First-principles data

Within r²SCAN, Ti2In2N (R-3m) is found to have a ħω_p of 3.8 eV, a r.m.s. band velocity at the Fermi level of 0.40 ×10⁶ m/s, a Fermi-level density of states g(E_F) summed over spin of 0.56 per eV per atom, a total e–ph coupling constant of 0.59, an electron–phonon transport coupling constant λ_tr of 0.48 and an energy below which phonons contribute 50% of the transport coupling constant λ_tr of 26 meV.

TaRu3 (I4/mmm) was studied in PBEsol + SOC, where its ħω_p equals 5.9 eV, its r.m.s. band velocity at the Fermi level equals 0.44 ×10⁶ m/s, its ħω_ln equals 17 meV, its Allen–Dynes root-mean-square phonon frequency ω_2 equals 19 meV, its λ⟨ω²⟩ equals 240 meV² and its phonon energy at 50% of the integrated e-ph coupling strength λ equals 18 meV.

Within PBEsol + SOC, WNiP2 (P6_3/mmc) is found to have a ħω_p of 3.5 eV, a r.m.s. band velocity at the Fermi level of 0.50 ×10⁶ m/s, a Fermi-level density of states g(E_F) summed over spin of 0.25 per eV per atom, a total e–ph coupling constant of 0.30, an electron–phonon transport coupling constant λ_tr of 0.29 and an energy below which phonons contribute 50% of the transport coupling constant λ_tr of 14 meV.

Within PBEsol + SOC, RuSn2 (I4/mcm) is found to have a ħω_p of 5.3 eV, a r.m.s. band velocity at the Fermi level of 0.59 ×10⁶ m/s, a ħω_ln of 11 meV, an Allen–Dynes root-mean-square phonon frequency ω_2 of 13 meV, a λ⟨ω²⟩ of 100 meV² and a phonon energy at 50% of the integrated e-ph coupling strength λ of 9.9 meV.

Within r²SCAN, Rh2Cu3Zn3 (Pmmm) is found to have a ħω_p of 5.3 eV, a r.m.s. band velocity at the Fermi level of 0.72 ×10⁶ m/s, a ħω_ln of 15 meV, an Allen–Dynes root-mean-square phonon frequency ω_2 of 17 meV, a λ⟨ω²⟩ of 50 meV² and a phonon energy at 50% of the integrated e-ph coupling strength λ of 15 meV.

Within r²SCAN, ErBe13 (Fm-3c) is found to have a ħω_p of 4.2 eV, a r.m.s. band velocity at the Fermi level of 0.61 ×10⁶ m/s, a ħω_ln of 52 meV, an Allen–Dynes root-mean-square phonon frequency ω_2 of 61 meV, a λ⟨ω²⟩ of 1200 meV² and a phonon energy at 50% of the integrated e-ph coupling strength λ of 60 meV.

V6SnSb (Pm-3) was studied in PBEsol + SOC, where its ħω_p equals 2.8 eV, its r.m.s. band velocity at the Fermi level equals 0.23 ×10⁶ m/s, its ħω_ln equals 18 meV, its Allen–Dynes root-mean-square phonon frequency ω_2 equals 23 meV, its λ⟨ω²⟩ equals 320 meV² and its phonon energy at 50% of the integrated e-ph coupling strength λ equals 26 meV.

Within PBEsol + SOC, Sc3P2Te (P6_3/mmc) is found to have a ħω_p of 3.1 eV, a r.m.s. band velocity at the Fermi level of 0.53 ×10⁶ m/s, a ħω_ln of 26 meV, an Allen–Dynes root-mean-square phonon frequency ω_2 of 30 meV, a λ⟨ω²⟩ of 120 meV² and a phonon energy at 50% of the integrated e-ph coupling strength λ of 27 meV.

TiNbP (Pnma) was studied in r²SCAN, where its ħω_p equals 2.8 eV, its r.m.s. band velocity at the Fermi level equals 0.38 ×10⁶ m/s, its Fermi-level density of states g(E_F) summed over spin equals 0.31 per eV per atom, its total e–ph coupling constant equals 0.24, its electron–phonon transport coupling constant λ_tr equals 0.24 and its energy below which phonons contribute 50% of the transport coupling constant λ_tr equals 24 meV.

Within r²SCAN, CaPd5 (P6/mmm) is found to have a ħω_p,a of 4.6 eV and a c-axis plasma frequency of 5.7 eV.

Within r²SCAN, Pt7Sb (Fm-3m) is found to have a ħω_p of 3.8 eV, a r.m.s. band velocity at the Fermi level of 0.26 ×10⁶ m/s, a ħω_ln of 6.9 meV, an Allen–Dynes root-mean-square phonon frequency ω_2 of 9.4 meV, a λ⟨ω²⟩ of 60 meV² and a phonon energy at 50% of the integrated e-ph coupling strength λ of 6.9 meV.

Within r²SCAN, ZrNi2Al5 (I4/mmm) is found to have a ħω_p of 4.2 eV, a r.m.s. band velocity at the Fermi level of 0.58 ×10⁶ m/s, a Fermi-level density of states g(E_F) summed over spin of 0.29 per eV per atom, a total e–ph coupling constant of 0.21, an electron–phonon transport coupling constant λ_tr of 0.24 and an energy below which phonons contribute 50% of the transport coupling constant λ_tr of 21 meV.

ZrCu4Zn (F-43m) was studied in r²SCAN, where its ħω_p equals 1.7 eV, its r.m.s. band velocity at the Fermi level equals 0.30 ×10⁶ m/s, its ħω_ln equals 16 meV, its Allen–Dynes root-mean-square phonon frequency ω_2 equals 18 meV, its λ⟨ω²⟩ equals 39 meV² and its phonon energy at 50% of the integrated e-ph coupling strength λ equals 16 meV.

Within r²SCAN, α-zirconium monosilicide is found to have a ħω_p,a of 2.9 eV, a plasma energy ħω_p in the b direction of 2.8 eV and a c-axis plasma frequency of 2.9 eV.

Within r²SCAN, Pd15P2 (R-3) is found to have a ħω_p,a of 3.1 eV and a c-axis plasma frequency of 2.9 eV.

ThTc2 (P6_3/mmc) was studied in r²SCAN, where its ħω_p equals 3.8 eV, its r.m.s. band velocity at the Fermi level equals 0.38 ×10⁶ m/s, its Fermi-level density of states g(E_F) summed over spin equals 0.70 per eV per atom, its total e–ph coupling constant equals 0.73, its electron–phonon transport coupling constant λ_tr equals 0.75 and its energy below which phonons contribute 50% of the transport coupling constant λ_tr equals 9.2 meV.

Within r²SCAN, Cu3Si (tricopper silicide) (I4/mmm) is found to have a ħω_p of 7.4 eV, a r.m.s. band velocity at the Fermi level of 0.94 ×10⁶ m/s, a ħω_ln of 20 meV, an Allen–Dynes root-mean-square phonon frequency ω_2 of 24 meV, a λ⟨ω²⟩ of 150 meV² and a phonon energy at 50% of the integrated e-ph coupling strength λ of 21 meV.

Sc5GeS5 (C2/m) was studied in r²SCAN, where its ħω_p equals 3.0 eV, its r.m.s. band velocity at the Fermi level equals 0.56 ×10⁶ m/s, its ħω_ln equals 27 meV, its Allen–Dynes root-mean-square phonon frequency ω_2 equals 29 meV, its λ⟨ω²⟩ equals 150 meV² and its phonon energy at 50% of the integrated e-ph coupling strength λ equals 30 meV.

BaPd (Cmcm) was studied in r²SCAN, where its ħω_p equals 1.6 eV, its r.m.s. band velocity at the Fermi level equals 0.46 ×10⁶ m/s, its ħω_ln equals 7.3 meV, its Allen–Dynes root-mean-square phonon frequency ω_2 equals 8.1 meV, its λ⟨ω²⟩ equals 6.1 meV² and its phonon energy at 50% of the integrated e-ph coupling strength λ equals 7.3 meV.

Within r²SCAN, CaPdIn2 (Cmcm) is found to have a ħω_p of 4.9 eV, a r.m.s. band velocity at the Fermi level of 0.72 ×10⁶ m/s, a Fermi-level density of states g(E_F) summed over spin of 0.40 per eV per atom, a total e–ph coupling constant of 0.33, an electron–phonon transport coupling constant λ_tr of 0.32 and an energy below which phonons contribute 50% of the transport coupling constant λ_tr of 11 meV.

Pr2Ni2In (P4/mbm) was studied in r²SCAN, where its ħω_p,a equals 3.3 eV and its c-axis plasma frequency equals 4.2 eV.

Within r²SCAN, Sc4TiN5 (I4/mmm) is found to have a ħω_p of 3.6 eV, a r.m.s. band velocity at the Fermi level of 0.59 ×10⁶ m/s, a ħω_ln of 34 meV, an Allen–Dynes root-mean-square phonon frequency ω_2 of 43 meV, a λ⟨ω²⟩ of 730 meV² and a phonon energy at 50% of the integrated e-ph coupling strength λ of 38 meV.

CrB-type NdPt was studied in r²SCAN, where its ħω_p equals 5.3 eV, its r.m.s. band velocity at the Fermi level equals 0.64 ×10⁶ m/s, its ħω_ln equals 9.2 meV, its Allen–Dynes root-mean-square phonon frequency ω_2 equals 11 meV, its λ⟨ω²⟩ equals 40 meV² and its phonon energy at 50% of the integrated e-ph coupling strength λ equals 9.8 meV.

Within r²SCAN, C14 Laves phase CsNa2 is found to have a ħω_p of 2.8 eV, a r.m.s. band velocity at the Fermi level of 0.55 ×10⁶ m/s, a ħω_ln of 6.5 meV, an Allen–Dynes root-mean-square phonon frequency ω_2 of 8.5 meV, a λ⟨ω²⟩ of 17 meV² and a phonon energy at 50% of the integrated e-ph coupling strength λ of 9.4 meV.

Within r²SCAN, LaIrGe (I4_1md) is found to have a ħω_p of 2.3 eV, a r.m.s. band velocity at the Fermi level of 0.39 ×10⁶ m/s, a Fermi-level density of states g(E_F) summed over spin of 0.31 per eV per atom, a total e–ph coupling constant of 0.37, an electron–phonon transport coupling constant λ_tr of 0.37 and an energy below which phonons contribute 50% of the transport coupling constant λ_tr of 8.6 meV.

Hf2S (P63/mmc) was studied in r²SCAN, where its ħω_p,a equals 3.0 eV and its c-axis plasma frequency equals 3.0 eV.

TiNiP (Pnma) was studied in r²SCAN, where its ħω_p equals 2.2 eV, its r.m.s. band velocity at the Fermi level equals 0.19 ×10⁶ m/s, its Fermi-level density of states g(E_F) summed over spin equals 0.62 per eV per atom, its total e–ph coupling constant equals 0.39, its electron–phonon transport coupling constant λ_tr equals 0.40 and its energy below which phonons contribute 50% of the transport coupling constant λ_tr equals 22 meV.

δ-NbNi3 was studied in r²SCAN, where its ħω_p,a equals 3.7 eV, its plasma energy ħω_p in the b direction equals 3.9 eV and its c-axis plasma frequency equals 2.8 eV.

CaHg2 (P6/mmm) was studied in r²SCAN, where its ħω_p,a equals 4.8 eV and its c-axis plasma frequency equals 6.0 eV.

Within PBEsol + SOC, PdPt2Zn3 (P4/mmm) is found to have a ħω_p,a of 6.2 eV and a c-axis plasma frequency of 8.0 eV.

ScRhSi2 (Pnma) was studied in r²SCAN, where its ħω_p equals 2.5 eV, its r.m.s. band velocity at the Fermi level equals 0.48 ×10⁶ m/s, its Fermi-level density of states g(E_F) summed over spin equals 0.16 per eV per atom, its total e–ph coupling constant equals 0.22, its electron–phonon transport coupling constant λ_tr equals 0.25 and its energy below which phonons contribute 50% of the transport coupling constant λ_tr equals 24 meV.

Y3Ru (Pnma) was studied in r²SCAN, where its ħω_p equals 1.8 eV, its r.m.s. band velocity at the Fermi level equals 0.24 ×10⁶ m/s, its Fermi-level density of states g(E_F) summed over spin equals 0.61 per eV per atom, its total e–ph coupling constant equals 0.37, its electron–phonon transport coupling constant λ_tr equals 0.38 and its energy below which phonons contribute 50% of the transport coupling constant λ_tr equals 11 meV.